Computed values

Calculations on the dipolar dissociation (DD) channel e⁻ + WOCl3 → O⁻ + [WCl3]⁺ + e⁻ (gas phase) with CCSD(T)//ωB97X-D3(BJ) (remark: not checked against measurements; some of this molecule's thresholds have a large triples correction; a ground state's spin is unsure) yield a thermodynamic threshold energy at 0 K of 13.92 eV. Calculations on NH2⁻ loss from HfCl(NH2)2⁻ to form HfCl(NH2) in the gas phase with ωB97M-V//ωB97X-D3(BJ) (remark: not checked against measurements; the spin-orbit correction may lower a closed shell slightly too much) yield a 0 K dissociation energy of 4.24 eV. With ωB97M-V//ωB97X-D3(BJ), we obtain for the reaction AlH(CH3)2(g) + Si2H6(g) → Al(SiH3)(CH3)2(g) + SiH4(g) (remark: not checked against measurements) an enthalpic barrier at 298 K from infinitely separated reactants along the singlet reaction path of 65.9 kJ mol⁻¹. Calculations on Al-site Ba in 2H-AlN with r2SCAN with HSE06 band edges + a polaron self-interaction correction (remark: this method missed its lab check on levels) yield a 0–0 transition energy for electron capture starting from charge state 0 of 3.74 eV, a Franck–Condon shift for electron capture at charge 0 of 0.74 eV, an average phonon energy ⟨ħω⟩ for electron trapping at a defect of charge 0 of 70 meV, a lower bound on the electron–phonon coupling strength (Huang–Rhys S) for electron capture at defect charge 0 of 10.6, a classical barrier for nonradiative electron capture in the 0 charge state of 3.01 eV and a free-to-bound emission linewidth at room temperature (electron capture in charge state 0) of 0.58 eV. Calculations on O-site H in distorted-rutile NbO2 (I41/a) (at the 16f Wyckoff position with 3 Nb nearest neighbors averaging 2.04 Å, under the most favorable growth conditions for the defect, Δμ_H = -0.71 eV and Δμ_O = -3.82 eV with respect to the pure elements) with r2SCAN with HSE06 band edges (remark: a lower state may be missing; not checked against measurements) yield an E_form at the VBM (q = +1) of 0.56 eV and a defect formation energy E^f for a mid-gap Fermi level of 1.31 eV. Calculations on an O atom (of a hydroxyl; neighbours Ga at 1.98 Å (which has 3 O), In at 2.28 Å (5 O), In at 2.30 Å (6 O); H at 1.009 Å; 1.01 Å from the defect) at interstitial H (charge -1; as a hydroxyl; nearest metals Ga at 2.4 Å, In at 2.7 Å, In at 2.8 Å, In at 2.8 Å and In at 3.2 Å) in amorphous In-Ga oxide (In:Ga = 2:1) with r²SCAN (remark: not checked against measurements; a learned potential made the glass; it may ionize in a larger cell; metals trap two of the electrons, and in HSE06 such forms are almost never as stable as charge +1; without the cell's charged background, about 0.2 eV higher per unit of positive charge; with the core hole its sign may differ) yield an O 1s binding energy shift in the initial-state approximation, relative to the O mean in the pristine film of 0.91 eV and an initial-state O 1s core-level shift (CLS) from the same atom's binding energy in the pristine structure of 1.26 eV. Calculations on polar orthorhombic Hf0.5Zr0.5O2 (space group 29) with a cation-site Ti fraction of 6.25% (biaxially strained (0%) (111) film, one Hf15Zr15Ti2O64 special quasi-random supercell, monodomain state, direction 1 the long axis and direction 3 the polar axis, with P measured from fluorite) with r2SCAN+rVV10 (remark: not checked against measurements) yield a C44 of 90 GPa, a C55 of 86 GPa and a C66 of 129 GPa. Calculations on single potassium adatom on suspended monolayer HfS2 (1T polytype) without defects with HSE06+rVV10 on r2SCAN+rVV10 geometries (remark: not checked against measurements; may not be converged) yield a permeation barrier across the sheet, referenced to the landing site of 7.08 eV. Calculations on the gas-phase reaction [BaF2]2 → 2 BaF2 with ωB97M-V//PBE0-D3(BJ) (remark: not checked against measurements) yield a reaction enthalpy for dissociation at 298 K of 237.1 kJ mol⁻¹, a reaction free energy at 298 K and 1 bar of 186 kJ mol⁻¹, a reaction free energy at 500 K and 1 bar of 151 kJ mol⁻¹ and a reaction free energy at 700 K and 1 bar of 116 kJ mol⁻¹. With ωB97M-V with measured sublimation enthalpies, we obtain for the reaction Mo((CH3)3CN)2(N(CH3)2)2(g) + 2 BH3(g) → Mo(s) + 2 BH2N(CH3)2(g) + 3 C2H4(g) + 2 HCN(g) + 3 H2(g) (remark: this method missed its lab check) a Δ_rH(298 K) of 1.13 eV. With r2SCAN+rVV10, we obtain for a •C≡Si_3 centre near the polar-face 4H-SiC/SiO2 interface (0.8 Å into the 4H-SiC from interface 2, the C face, (000-1), of 4H-SiC against SiO2, total charge 0, reaction: C• + H2 → C-H + H) (remark: one path at one site in one model; the same calculation in HSE06 missed its lab check) an initial-state energy relative to the isolated neutral dangling bond and gas-phase H2 of 0.24 eV, an energy of the transition state with respect to the neutral dangling bond plus free H2 of 0.39 eV and an E(separated products) − E(separated reactants) of 0.21 eV. With r2SCAN+rVV10, we obtain for a shorted capacitor of wurtzite Al0.67Sc0.33N (0001) between Al-ended RhAl(001) electrodes (8 cation planes thick, ordered alloy with zigzag chains of the rarer cation, CsCl-type RhAl strained to fit the film, abrupt single-domain model, planes counted from the interface that the polarization points away from) (remark: not checked against measurements; the electrode is strained by up to 5.3%) a mean QTAIM charge of the cations in cation plane 1 of 2.20 e, a mean QTAIM charge of the cations in cation plane 2 of 2.22 e, a mean QTAIM charge of the cations in cation plane 3 of 2.22 e, a mean QTAIM charge of the cations in cation plane 4 of 2.22 e, a mean QTAIM charge of the cations in cation plane 5 of 2.22 e and a mean QTAIM charge of the cations in cation plane 6 of 2.22 e. With r²SCAN, we obtain for Sb:Hf0.5Zr0.5O2 in the antipolar Pbca phase, 12.5 cation% Sb, with compensating V_O on 3.12% of O sites (zero stress, one Hf14Zr14Sb4O62 special quasirandom structure (SQS)) (remark: not checked against measurements) a min(a_pc, b_pc, c_pc) of 5.081 Å, an intermediate pseudocubic lattice parameter of 5.135 Å and a largest pseudocubic lattice parameter of 5.265 Å. Calculations on the reaction SiCl2N(CH3)2* → N(CH3)2* + SiCl2* on Ni-terminated δ-Ni2Si(100) (axes b < a < c) with optB88-vdW//rev-vdW-DF2 (remark: not checked against measurements) yield an energy of reaction with all species adsorbed separately of 0.43 eV. With LAK on r2SCAN geometries, we obtain for InGaZnO4 (R3m) with Se on 2.78% of the O sites (1.4×10²¹ cm⁻³) (crystal with Ga and Zn in separate layers, periodic array of neutral dopants, site beside 1 Ga and 3 Zn, at the undoped r2SCAN lattice, site symmetry m, no spin-orbit coupling) (remark: not checked against measurements; another form is close in energy, and other methods may prefer it) an rms electron–impurity matrix element times supercell volume at momentum transfer 0.73 Å⁻¹, 1.51 eV from the band edge of 19 eV Å³. Calculations on a Ga atom (bonded to 4 O; 3.17 Å from the defect) at an O vacancy (charge +2; the missing O was bonded to 1 In, 2 Ga and 1 Zn; nearest metals In at 2.2 Å, Ga at 2.2 Å, Ga at 2.4 Å, Zn at 3.1 Å and Ga at 3.2 Å) in amorphous In-Ga-Zn-O (In:Ga:Zn = 4:2:3) with r²SCAN (remark: not checked against measurements; a learned potential made the glass; the structure isn't a minimum in HSE06; without the cell's charged background, about 0.2 eV higher per unit of positive charge; with the core hole its sign may differ) yield a Ga 1s binding energy shift in the initial-state approximation, relative to the Ga mean in the pristine film of 0.22 eV and an initial-state Ga 1s core-level shift (CLS) from the same atom's binding energy in the pristine structure of 0.17 eV. With ωB97M-V/SMD//B3LYP-D4 with no outer waters and a literature proton hydration energy, we obtain for the aqueous equilibrium C10H9N2⁺ ⇌ C10H8N2 + H⁺ (ligand, in any protonation state: 2,2′-bipyridine) (remark: this method missed its lab check; the method's mean absolute error on like measurements is 3.0 log units) an acidity constant pK_a at 25 °C of 4.5 and a standard reaction free energy ΔG° at 25 °C of 25.5 kJ mol⁻¹. With B2GP-PLYP-D3(BJ)//ωB97X-D3(BJ), we obtain for gaseous nPr (name: propyl radical) (remark: not checked against measurements) a vertical ionization potential of 8.33 eV and an adiabatic ionization energy (rearranged cation) of 7.19 eV. With ωB97M-V//ωB97X-D3(BJ), we obtain for the dissociative attachment of a free electron to InCl2(NiPr2) (gas phase, products InCl(NiPr2)⁻ and Cl) (remark: not checked against measurements) a thermodynamic threshold energy at 0 K of 1.31 eV. Calculations on a C atom (in C8H13HfO; bonded to H, 2 C and Hf; one of 4 alike) of the adsorbed product of the step O-H* + Hf(MeCp)2Me(OMe) → O-Hf(MeCp)Me(OMe)* + MeCpH on α-cristobalite SiO2(101) surface with 4.9 single silanol groups per nm² (adsorption density 0.61 nm⁻²) with HSE06 ΔSCF on r2SCAN+rVV10 geometries (remark: not checked against measurements; the product may have lower forms) yield a core-level C 1s binding-energy shift (relative to C bonded to H, 2 C and Hf in gaseous Hf(MeCp)2Me(OMe), 1.42, 1.42 and 2.50 Å from its heavy neighbours) of 0.33 eV. With r2SCAN with HSE06 band edges, we obtain for an interstitial Co atom in sinoite (N2OSi2) (using elemental reference phases for the atomic chemical potentials) (remark: a lower state may be missing; not checked against measurements) a defect formation energy E^f for a mid-gap Fermi level of 3.15 eV and a most stable charge state with the Fermi level at midgap of 1 e. With rev-vdW-DF2//r2SCAN+rVV10, we obtain for the reaction Ge2H6(g) → GeH3* + GeH3* (dissociative adsorption; the two halves go to facing atoms of two dimer rows) at whichever two nearby dimer atoms give the lowest path (bare Si and bare Si) on clean Si(001)-(2×1) surface (2.36 nm² surface cell) (remark: not checked against measurements) a reactant adsorption energy (negative if bound) of -0.67 eV and an E(product, best site found) − E(separated reactants) of -2.36 eV. Calculations on F migration by the vacancy mechanism in alpha-Al2O3 (R-3c) (path: the lowest for long-range travel, on O's site, paired with a vacancy of O, charge +1) with DD-r2SCAN (remark: a rival form or path lies close; not checked against measurements) yield a ΔP_min, lowest principal value of the transition-state elastic dipole tensor less the orientational average of the ground-state one (P > 0 for expansion) of -2.7 eV, an intermediate principal value of the saddle-point elastic dipole tensor relative to the orientation-averaged ground state (positive = expansive) of 5.8 eV and a largest eigenvalue of ΔP_ij = P_ij(saddle) − ⟨P_ij(ground state)⟩ averaged over orientations (positive for lattice expansion) of 10.9 eV. Calculations on a Zn atom (bonded to 4 O; 3.07 Å from the defect) at interstitial H (charge -1; as a hydroxyl; nearest metals Ga at 2.4 Å, In at 2.6 Å, Ga at 2.7 Å, Ga at 2.9 Å and Zn at 3.1 Å) in amorphous InGaZnO4 (cooled at 3 K/ps) with HSE06 on r2SCAN geometries (remark: such values missed their lab check; a learned potential made the glass; metals trap two of the electrons, and in HSE06 such forms are almost never as stable as charge +1) yield a C_Q(⁶⁷Zn) of 16.5 MHz.